YRh3P (yttrium rhodium phosphide) [I4mm, no. 107], V_Y×, 25-atom supercell | r2SCAN+rVV10+SOC | density of states within about 0.4 eV of the Fermi level: 0.703 states/eV per atom
SnMg2SiP4(100) slab [I-4, no. 82], thickness t = 8.7 Å | r2SCAN+rVV10 | calculated band gap: 1.29 eV
Zr4FeGa intermetallic [P4/mcc, no. 124], V_Zr×, 24-atom supercell, elemental reference states | LDA (remark: doubtful: it includes the strain energy of another functional's geometry) | defect formation energy: 3.23 eV
Zn4SiGeO8 [I-4, no. 82] | DD-PBE0 | calculated band gap: 5.18 eV